[DFT-PBEsol] isolated Mo_ad on Cu(110) (biaxial tension, ε = 1.5%) (remark: not checked against measurements; the adatom is metastable, as it's lower once it enters or rearranges the surface): lowest hopping diffusion barrier = 0.185 eV, E_a for hopping along the second-fastest diffusion direction = 1.635 eV, exchange diffusion barrier with a surface atom = 0.185 eV
[optB88-vdW//rev-vdW-DF2] *Rh(CH2CHCH2)3 + *O → *Rh(CH2CHCH2)2 + *CH2CH(CH2)O on Rh(211) (remark: the same calculation in rev-vdW-DF2 missed its lab check; a much lower path may exist; only an estimate, as no saddle converged): E_a relative to separately adsorbed reactants = 1.11 eV
[transition-state theory on r²SCAN+rVV10] Mo(110) with 3.6 O per nm² on its terrace, etch step *MoO + *O → MoO2(g) (the Mo is an adatom, and takes O from the terrace), 1.12 nm² cell (remark: not checked against measurements; the products lie above the transition state): log10 of the barrier-crossing rate constant in s⁻¹ at 25 °C = 7.6, log10 of the barrier-crossing rate constant in s⁻¹ at 250 °C = 10.0, log10 of the barrier-crossing rate constant in s⁻¹ at 600 °C = 11.2
[CCSD(T)//PBE0-D3(BJ)] gas-phase reaction Sc(OiPr)3 + NH3 → Sc(NH2)(OiPr)2 + iPrOH (remark: not checked against measurements; the saddle lies below the separated products; the reactants first form a complex; the barrier from the reactants' complex may be much higher): one-step activation enthalpy at 298 K relative to the separated reactants = -36.0 kJ/mol
[r²SCAN+rVV10 with PBEsol's Born charges and ε∞] perovskite SrTiO3, (110) film at +2% biaxial strain, space group Cc, pseudocubic axes a ≤ b, single domain at 0 K and fixed strain (remark: this method missed its lab check; seems to include a switch that may be irreversible; the cell is polar, so this may be a frozen ferroelectric's response; omits the quantum motion that keeps real SrTiO3 non-polar): relative permittivity normal to the film between −1 and +1 MV/cm = 251, out-of-plane ΔP at 1 MV/cm = 22.16 μC/cm2, energy-storage density W at 1 MV/cm normal to the film = 7.31 J/cm³
[r²SCAN+rVV10] wurtzite-type Ga0.75Sc0.25N with indium substituted on 2.08% of the cation sites, cell and ions relaxed to zero stress, single Ga35Sc12InN48 SQS cell (remark: not checked against measurements): unit-cell edge length a = 3.273 angstrom, cell length c = 5.207 angstrom
[rev-vdW-DF2] elementary step CH2CH* → C2H2* + H* at the Al/Sc-terminated (111) surface of Al3Sc: stretched C-H bond length in the TS geometry (bond breaking) = 1.44 angstrom, magnitude of the imaginary frequency at the transition state in the rigid-slab approximation = 846 cm-1, transition-state net Bader charge of the adsorbate = -1.93 e, zero-point vibrational energy correction to the forward reaction barrier = -0.12 eV
[r²SCAN+rVV10] monoclinic (P21/c) Hf0.5Zr0.5O2 where Al and Sc occupy 3.12% and 3.12% of the cation sites and compensating vacancies occupy 1.56% of the O sites, cell and ions relaxed to zero stress, single Hf15Zr15AlScO63 SQS cell: effective coordination number of Al = 4.9, average bond length of Al = 1.908 angstrom, effective coordination number of Hf = 6.7, average bond length of Hf = 2.124 angstrom, effective coordination number of Zr = 6.6, average bond length of Zr = 2.135 angstrom
[r²SCAN+rVV10] bilayer of H-WSTe (Te-W-S from the bottom) on MoSe2 sliding from AbA BaB to AbA CbC stacking, stacking notation starts at the bottom, capitals mark anions, common in-plane lattice imposed on the layers (remark: not checked against measurements): lattice parameter a = 3.326 angstrom, in-plane biaxial strain of the MoSe2 layer = 0.72 %, biaxial strain of the H-WSTe (Te-W-S from the bottom) layer = -0.72 %, magnitude of the electrostatic potential step across a lone H-WSTe layer on this lattice = 1.475 V, electrostatic potential step change (top − bottom, in vacuum) = 14.7 mV, magnitude of ΔP_2D/2 on switching (out-of-plane dipole per unit area) = 0.065 pC/m
[rev-vdW-DF2] the reaction CH2NH2* → CHNH2* + H* on Al-terminated γ-TiAl(110) (remark: this method missed its lab check): forward activation barrier from the adsorbed reactant = 0.93 eV
[DFT-r2SCAN] HfZrO4 (hafnium zirconium oxide) [P-1], Gd_Hf, atomically ordered alloy (remark: this charge state isn't settled): Bader charge on Gd for defect charge state q = +1 = 2.19 e
[HISS] interstitial H near the SiO2/Si(110) interface, 0.0 Å into the Si from interface 2, bonded to 1 O at charge +1, bonded to 1 Si at charge -1, Fermi level at the VBM of Si, against H2 molecules (remark: one site in one model; its depth differs with its charge; not checked against measurements): defect formation energy E_f for q = +1 = 0.16 eV
[B2GP-PLYP-D3(BJ)//ωB97X-D3(BJ)] gas-phase ion-pair formation e⁻ + AsCl2(OtBu) → AsCl(OtBu)⁺ + Cl⁻ + e⁻ (remark: not checked against measurements): E_th (thermochemical, 0 K) = 7.12 eV
[r²SCAN+rVV10] Si(110):F (1 F per top Si), etch step (*Si)(*SiF)SiF2 + HF(g) → (*SiF)SiF3 + *SiH (HF breaking the Si-Si back bond; once the site has reacted with 1 F2), cell area 1.25 nm² (remark: its k-points omit Γ, so the gap may be too wide): position of the slab's highest filled level prior to reaction, with the vacuum level set to zero = -7.08 eV, position of the slab's lowest empty level prior to reaction, with the vacuum level set to zero = -5.07 eV
[RPBE//rev-vdW-DF2] the reaction SiI2OC(CH3)(CHC(CH3)(O))* → acac* + SiI2* on Ru/Si-terminated CsCl-type RuSi(110), acac: acetylacetonate (remark: not checked against measurements): ΔE_rxn (species adsorbed separately) = 0.86 eV
[r²SCAN on r²SCAN+rVV10 geometries] bare C54-phase TiSi2(001), surface Si atom (bonded to 2 Si and 4 Ti, and to C of the adsorbate; level with the adsorbate-free surface's top heavy atom) beside intact adsorbed HCOOH, adsorbed at an areal density of 0.64/nm² (remark: the thin slab distorts; the surface is metastable, as it has a lower form): Si Bader charge (ground state) = 0.13 e, Bader charge on core-ionised Si, counting the hole's positive charge = -0.57 e
[HSE06 on r²SCAN geometries] amorphous InGaZnO4, O atom (bonded to 3 In and 1 Ga; 3.81 Å from the defect) at an O vacancy holding one H (charge -1; as H on metal; the missing O was bonded to 1 In and 3 Zn; nearest metals In at 1.4 Å, Zn at 2.2 Å, Zn at 2.4 Å, Zn at 3.0 Å and In at 3.2 Å) (remark: such values missed their lab check; a learned potential made the glass; metals trap two of the electrons, and in HSE06 such forms are almost never as stable as charge +1; includes a lasting rearrangement of the glass): ¹⁷O quadrupole coupling constant (C_Q) = -1.62 MHz
[ωB97M-V//ωB97X-D3(BJ)] gas-phase dissociative ionization e⁻ + Ir(acac) → Ir + acac⁺ (rearranged) + 2 e⁻, acac: acetylacetonato (remark: not checked against measurements; includes a large, rough spin-orbit shift): E_th (thermochemical, 0 K) = 11.38 eV
[HSE06 on r²SCAN geometries] amorphous indium zinc oxide with an atomic In:Zn ratio of 1:1, O atom (bonded to 1 In and 2 Zn; 1.58 Å from the defect) at interstitial H (charge -1; as a hydroxyl; nearest metals Zn at 2.4 Å, Zn at 2.4 Å, Zn at 2.5 Å, In at 2.7 Å and In at 3.0 Å) (remark: such values missed their lab check; a learned potential made the glass; it may ionize in a larger cell; metals trap two of the electrons, and in HSE06 such forms are almost never as stable as charge +1): ¹⁷O quadrupole coupling constant (C_Q) = 3.98 MHz
[PBEsol ΔSCF on r²SCAN+rVV10 geometries] α-cristobalite SiO2(101) with 4.9 single silanols per nm², O atom (in C2F3O2; bonded to C, and to Si of the surface) of the adsorbed product of the step OH* + CF3COOH → O2CCF3* + H2O, coverage 0.61 per nm² (remark: not checked against measurements; the product may have lower forms): chemical shift ΔE_b of the oxygen 1s binding energy relative to oxygen bonded to carbon in CF3COOH vapour = 0.03 eV
[LAK on r²SCAN geometries] amorphous In-Ga-Zn-O (In:Ga:Zn = 4:2:3), O atom (bonded to 2 In and 2 Zn; 3.00 Å from the defect) at interstitial H (charge -1; as H on metal; nearest metals In at 1.7 Å, In at 2.1 Å, Zn at 2.9 Å, Ga at 3.0 Å and In at 3.1 Å) (remark: such values missed their lab check; a learned potential made the glass; usually not the lowest form at this charge): ¹⁷O quadrupole coupling constant (C_Q) = 2.12 MHz
[PBEsol on HSE06 geometries] c-In2O3, Cu_In, charge -1, spin 1/2, on the In site with 6 O at a mean 2.19 Å, about C2 symmetry, nucleus: O with 3 In at 2.07 to 2.14 Å, 2.43 Å from the atom with the most spin, mean of 2 alike (remark: the sign means little, as η is near 1): ¹⁷O quadrupole coupling constant = 2.07 MHz
[r²SCAN-D4//ωB97X-D3(BJ)] the gas-phase dissociative electron attachment e⁻ + IrOF2 → IrF2 + O⁻ (remark: not checked against measurements; includes a large, rough spin-orbit shift): E_th (thermochemical, 0 K) = 3.36 eV
[HSE06 on r²SCAN geometries] amorphous In-Ga-Zn-O (In:Ga:Zn = 4:1:1), In atom (bonded to 5 O at 2.06 to 2.19 Å) (the higher in coupling of 2 such), pristine, quenched model 1 (remark: such values missed their lab check, which had only other elements; a learned potential made the glass): C_Q (e²qQ/h) of ¹¹⁵In = 241 MHz
[scalar-relativistic Hartree-Fock] free pair of neutral chromium and nickel atoms, lowest electronic state found, head-on collision, vs. center-of-mass energy (remark: not checked against measurements): r_min at 3 eV = 1.942 angstrom, r_min at 10 eV = 1.547 angstrom, r_min at 30 eV = 1.213 angstrom, r_min at 100 eV = 0.928 angstrom, r_min at 300 eV = 0.709 angstrom, r_min at 1000 eV = 0.516 angstrom
[RPBE on rescaled rev-vdW-DF2 geometries] subsurface interstitial O under the ferromagnetic Ni(111) surface, 2.1 O nm⁻², minimum-energy subsurface site no deeper than 2.15 Å (remark: the same calculation in rev-vdW-DF2 missed its lab check on pure metals): absorption energy (O referenced to gas-phase H2O − H2, negative = exothermic) = 2.73 eV, energy relative to the O adatom = 2.46 eV
[RPBE] β-ZrSi [Cmcm] (remark: not checked against measurements): specific Sharvin conductance, (111) plane = 0.305 ×10¹⁵ S/m², ballistic conductance per area, mean over all planes = 0.315 ×10¹⁵ S/m²
[HSE06 ΔSCF on r²SCAN geometries] amorphous In-Ga-Zn-O (In:Ga:Zn = 2:1:3), O atom (of those within 4 Å) whose 1s level changes most at an O vacancy holding one H (charge +1) (remark: not checked against measurements; a learned potential made the glass; without the cell's charged background, about 0.2 eV higher per unit of positive charge): mean O 1s core-level binding-energy shift over 6 sites (relative to the O mean in the defect-free film) = -0.01 eV, shift in O 1s core-electron binding energy (ΔCEBE) from the O average of the film without defects, minimum of 6 sites = -0.54 eV, O 1s core-level shift (CLS) from the mean O 1s BE of the defect-free film, maximum across 6 sites = 0.77 eV
[DFT-PBEsol] Σ5 (210)[001] symmetric tilt grain boundary in diamond-cubic Ge (remark: not checked against measurements): GB energy = 0.299 J/m^2
[ωB97M(2)//PBE0-D3(BJ)] gas-phase reaction YCp2H → YCp2 + H (remark: not checked against measurements): bond dissociation enthalpy at 298 K = 307.2 kJ/mol
[RPBE on r²SCAN geometries] amorphous Ni55W45 with one added Al atom, relaxation started from the biggest holes in the network, averaged over sites (remark: the same calculation in r2SCAN missed its lab check; a learned potential made the glass; other atoms move most in some hops; single hops understate the barrier to diffusion): minimum single-hop barrier = 2.11 eV
[scalar-relativistic MP2] an isolated pair of neutral He and Li atoms, lowest electronic state found, relative to the separate atoms (remark: not checked against measurements): V(r = 1.2 Å) = 1.421 eV, V(r = 1.3 Å) = 0.974 eV, V(r = 1.4 Å) = 0.703 eV, V(r = 1.5 Å) = 0.539 eV, V(r = 1.6 Å) = 0.436 eV, V(r = 1.8 Å) = 0.324 eV